a-InGaO (In:Ga = 1:2), O atom (bonded to 2 In and 2 Ga; 3.08 Å from the defect) at interstitial H (charge +1; as a hydroxyl; nearest metals Ga at 2.4 Å, In at 2.6 Å, In at 2.7 Å, In at 2.9 Å and Ga at 3.1 Å) / LAK on r²SCAN geometries (remark: such values missed their lab check; a learned potential made the glass) / quadrupole coupling C_Q of ¹⁷O: -3.38 MHz
wurtzite GaN (P63mc), Be on Ga's site next to interstitial F, charge -1, Cs symmetry, local vibrational mode: the highest of 7, shared by the defect's Be and F / PBEsol at r²SCAN's lattice / harmonic wavenumber: 802 cm-1